Compound, Space group, Theory, Result
CsKAg2Te2, "P-3m1, No. 164", "full matrix elements in PBEsol, on HSE06's bands", μh from full matrix elements 240 cm²/Vs
MgZn2S3, Cmc21, HSE06, computed smallest direct gap 3.88 eV
WMo2NiB3, "Cmcm, No. 63", "r2SCAN, with independent particles", extinction coefficient k of the film at 193 nm 2.42; 193 nm refractive index (RI) of the film 2.02; film thickness required to reach an optical density of 3 at 193 nm 43 nm
TmZr2Sn, Cmcm, r2SCAN with the coupling to phonons, Sommerfeld constant γ from r2SCAN 3.46 mJ/(mol K²)